Calculated properties

Crystal  System  Functional  Remark  Result
CdTe (cadmium telluride)  point defect Sn_Cd  HSE06  a further charge may be stable  max. stable charge state q 2 e; lowest charge state that is stable 0.00 e
N_O-H complex near the a-Al2O3/a-InGa3Zn2O8 interface  in the amorphous InGa3Zn2O8, 6.3 Å away from interface 1  TASK  one site in one model; one charge is only metastable; the glass itself may hold the carrier; the passivant doesn't stay bonded at the defect; includes a wider rearrangement of the stack; an unsure charge correction; the same calculation in HSE06 missed its lab check  ε(+4/+3) − E_VBM, a-InGa3Zn2O8 2.99 eV
indium zinc oxide (amorphous, 1 In per 3 Zn)  O atom (of a hydroxyl; neighbours Zn at 2.06 Å (which has 4 O), Zn at 2.07 Å (4 O), Zn at 2.12 Å (4 O); H at 0.972 Å; 0.97 Å from the defect) at interstitial H (charge +1; as a hydroxyl; nearest metals Zn at 2.3 Å, Zn at 2.4 Å, Zn at 2.5 Å, Zn at 2.8 Å and In at 3.3 Å)  LAK on r²SCAN geometries  such values missed their lab check; a learned potential made the glass; includes a lasting rearrangement of the glass  ¹⁷O C_Q -5.45 MHz; quadrupole asymmetry parameter η 0.77
free monolayer of h-BN  one impact of a neutral 5 eV F atom, incident along the normal, on a line that passes 0.71 Å from B at the top and 0.73 Å from N at the top, slab at 0 K, depths below the host's highest atom, negative above it  r²SCAN molecular dynamics  one trajectory, not a mean  projectile's kinetic energy 115 fs into the simulation 0.17 eV; projectile's kinetic energy 156.8 fs into the simulation 0.23 eV; projectile's kinetic energy 198.7 fs into the simulation 0.23 eV
Ga adatom on Pd(100)  -  transition-state theory on PBEsol  the same calculation in r2SCAN+rVV10 missed its lab check on barriers; the prefactor is assumed, and may be tenfold off  per-path rate constant for adatom exchange with a surface atom at 25 °C 0.17 s⁻¹; per-path rate constant for adatom exchange with a surface atom at 100 °C 90 s⁻¹; per-path rate constant for adatom exchange with a surface atom at 250 °C 110000 s⁻¹; per-path rate constant for adatom exchange with a surface atom at 400 °C 5.9e+06 s⁻¹
electron-impact ionization of gaseous AsH2(hmds) with loss of the hmds ligand as a neutral, giving AsH2⁺ and 2 outgoing electrons  hmds: bis(trimethylsilyl)amido  r²SCAN-D4//ωB97X-D3(BJ)  not checked against measurements  Eth (thermochemical, 0 K) 12.31 eV
amorphous In-Zn oxide (In:Zn = 1:1)  In atom (bonded to 6 O; 3.56 Å from the defect) at an O vacancy holding two H (charge +2; as one H on metal and a hydroxyl; the missing O was bonded to 3 In and 1 Zn; nearest metals Zn at 1.8 Å, In at 2.2 Å, In at 2.3 Å, In at 2.8 Å and In at 3.0 Å)  HSE06 on r²SCAN geometries  such values missed their lab check, which had only other elements; a learned potential made the glass  QCC C_Q for In-115 250 MHz
hydroxylated (101) face of α-cristobalite SiO2 with 4.9 OH nm⁻² present as single silanols  band of the O-H stretch of OH bonded to Mo (one mode per cell) at the reacting site after the step O-MoCl3(OH)* + H2O → O-MoCl2(OH)2* + HCl (earlier: MoCl5 binds at O-H and loses Cl as HCl, then H2O replaces the grafted group's Cl with OH, releasing HCl), simulation cell of 1.6 nm²  PBEsol  such values missed their lab check in r2SCAN+rVV10; the product may have lower forms  ν̃_harm 3584 cm⁻¹